Computed values

r2SCAN meta-GGA gives Sn_Bi in a sheet of MgBi₂Te₄ (1/8 substitution) (remark: doubtful: the moment doesn't fit the electron count, so bands are partly filled on this k-mesh) a total spin moment per cell of 0.556 Bohr magnetons and a maximum local spin moment of 0.080 Bohr magnetons. DFT (PBEsol) gives Cu substituting for Al (site 2 of 2) in rhombohedral Al4C3 in R-3m (1 in 16) (remark: doubtful) a total spin moment per cell of 0.434 Bohr magnetons and a maximum local spin moment of 0.076 Bohr magnetons.